Simulation summary

free film of θ (C2/m) Al2O3, bare, from bulk and surface energies alone / r²SCAN+rVV10 (remark: this method missed its lab check) / thickness below which it is more stable than the α (corundum, R-3c) phase (at that phase's density): 3.9 nm